Computed values

compound & space group & functional & result \\
\hline
CsTl3Br4 & Cmmm, no. 65 & r2SCAN+rVV10 & V_zz(Cs) 1.99 ×10²¹ V/m²; η_Q(Cs) 0.75; unsigned quadrupole coupling constant (QCC) of Cs 0.165 MHz; highest Cs NQR frequency 0.033 MHz \\
Zr2AgAu & P4mm & DFT (r2SCAN) & V_zz(Ag) -4.57 ×10²¹ V/m²; η_Q(Ag) 0.00 \\
RaCl2·2H2O & P21/c, no. 14 & DFT (r2SCAN) & V_zz(Ra) -11.6 ×10²¹ V/m²; η_Q(Ra) 0.89 \\
Tl3AsSeS3 & P63, no. 173 & r2SCAN+rVV10 & V_zz(Tl) -14.6 ×10²¹ V/m²; η_Q(Tl) 0.56; V_zz(As) 0.047 ×10²¹ V/m²; η_Q(As) 0.00; unsigned quadrupole coupling constant (QCC) of As 0.354 MHz; highest As NQR frequency 0.177 MHz \\
La3YAu4 & P4/mmm, no. 123 & DFT (r2SCAN) & V_zz(Y) 2.99 ×10²¹ V/m²; η_Q(Y) 0.00 \\
LiInHfBr6 & P-31c & r2SCAN+rVV10 & V_zz(Li) 0.00 ×10²¹ V/m²; V_zz(In) -0.90 ×10²¹ V/m²; η_Q(In) 0.00; unsigned quadrupole coupling constant (QCC) of In 16.8 MHz; highest In NQR frequency 2.81 MHz; V_zz(Hf) -1.21 ×10²¹ V/m² \\
SrFeNiAs2 & I-4m2 & DFT (r2SCAN) & V_zz(Sr) -1.36 ×10²¹ V/m²; η_Q(Sr) 0.18; unsigned quadrupole coupling constant (QCC) of Sr 10.0 MHz; highest Sr NQR frequency 1.67 MHz; V_zz(Fe) 2.34 ×10²¹ V/m²; η_Q(Fe) 0.06 \\
Sc3Pd4Ag & R-3m, no. 166 & DFT (r2SCAN) & V_zz(Ag) -0.87 ×10²¹ V/m²; η_Q(Ag) 0.00 \\